Computed values

otherwise clean GaAs(110) surface, reaction CH3* + H* → CH4(g) (recombinative desorption) at two bonded surface atoms (Ga-CH3 and As-H), 1.35 nm² cell / transition-state theory on RPBE//r²SCAN+rVV10 (remark: r2SCAN+rVV10 missed its lab check on barriers; a higher saddle may lie on the way) / log₁₀ of the first-order rate constant for barrier crossing at 400 °C, in s⁻¹: 2.4 / log₁₀ of the first-order rate constant for barrier crossing at 550 °C, in s⁻¹: 4.3 / log₁₀ of the first-order rate constant for barrier crossing at 700 °C, in s⁻¹: 5.7